We ran HSE12s on CoPtCu12 (R-3) (remark: not the ground state; doubtful: it includes the strain energy of another functional's geometry) and found that its enthalpy of mixing ΔH_mix from the R-3 end members PtCu6 and CoCu6 is 1.225 meV per atom.